{"compound": "sinoite (disilicon dinitride oxide)", "system": "hydrogen interstitial defect, Q = 0, S = 1/2, point group ~Cs", "method": "DD-PBE0 on HSE06 geometries", "remark": "this charge is never the stable one", "total net spin on hydrogen atoms [electrons]": 0.86, "total net spin on nitrogen atoms [electrons]": 0.09, "total net spin on oxygen atoms [electrons]": 0.06, "total net spin on silicon atoms [electrons]": 0.00}
{"compound": "rutile (titanium dioxide)", "system": "complex of a hydrogen interstitial defect and a hydrogen interstitial defect, defect charge +1, electron spin 1/2, point symmetry ~C1", "method": "PBEsol on HSE06 geometries", "remark": "this charge is never the stable one", "total net spin on hydrogen atoms [electrons]": 0.00, "total net spin on oxygen atoms [electrons]": 0.03, "total net spin on titanium atoms [electrons]": 0.97}
{"compound": "m-hafnium oxide", "system": "complex of a hydrogen interstitial defect and nitrogen substituting for oxygen, q = +1, S = 1/2, 3-fold coordinated O site with a mean Hf–O distance of 2.08 Å, approximate C1 symmetry", "method": "HSE06", "remark": "this charge is never the stable one", "total net spin on hydrogen atoms [electrons]": 0.04, "total net spin on hafnium atoms [electrons]": 0.01, "total net spin on nitrogen atoms [electrons]": 0.72, "total net spin on oxygen atoms [electrons]": 0.24}
{"compound": "hexagonal lanthanum oxide", "space_group": "P-3m1, trigonal", "system": "complex of a hydrogen interstitial defect and a hydrogen interstitial defect, defect charge -1, electron spin 1/2, point symmetry ~C2", "method": "DD-PBE0 on HSE06 geometries", "remark": "this charge is never the stable one", "total net spin on hydrogen atoms [electrons]": 0.65, "total net spin on lanthanum atoms [electrons]": 0.00, "total net spin on oxygen atoms [electrons]": 0.35}